{"compound": "gas-phase reaction Al(NiPr2)3 → Al(NiPr2)2 + NiPr2", "method": "a collision-limit estimate on ωB97M-V//PBE0-D3(BJ)", "remark": "not checked against measurements", "log10 of the upper-bound first-order rate constant (s⁻¹) in the high-pressure limit at 200 °C": -20.0, "log10 of the upper-bound first-order rate constant (s⁻¹) in the high-pressure limit at 300 °C": -12.8, "log10 of the upper-bound first-order rate constant (s⁻¹) in the high-pressure limit at 400 °C": -7.7}
{"compound": "the gas-phase reaction Y(SiH3)3 → Y(SiH3)2 + SiH3", "method": "a collision-limit estimate on r²SCAN-D4//PBE0-D3(BJ)", "remark": "not checked against measurements", "log10 of the upper-bound first-order rate constant (s⁻¹) in the high-pressure limit at 200 °C": -7.7, "log10 of the upper-bound first-order rate constant (s⁻¹) in the high-pressure limit at 300 °C": -3.4, "log10 of the upper-bound first-order rate constant (s⁻¹) in the high-pressure limit at 400 °C": -0.4}